When CrBaC (space group P4/nmm, tetragonal) is calculated with r2SCAN+rVV10, the magnetic moment is 0.00 μB/atom.
When FeTi2Si2 (space group C2/m, monoclinic) is calculated with r²SCAN, the magnetic moment is 0.00 μB/atom.